Simulation summary

DFT-r2SCAN predicts that GaPO₄ in I4̄, no. 82 has a density ρ of 3.07 g cm⁻³, an E_hull (compound itself excluded from the hull) of 7 meV/atom and an atomization energy per atom of 5.24 eV/atom. As measured, GaPO4 (trigonal, P3121) has a density of 3.567 g/cm³.

DFT-r2SCAN gives PbHgMoO₅ in P1̄, no. 2 an atomic volume of 16.9 A^3/atom.

DFT-PBE predicts that full-Heusler Fe2NbAl in Fm-3m has a formation energy from the elements of -0.39 eV/atom.

DFT-r2SCAN gives IrTaO₄ in Imma, no. 74 a formation energy from the elements of -2.03 eV/atom.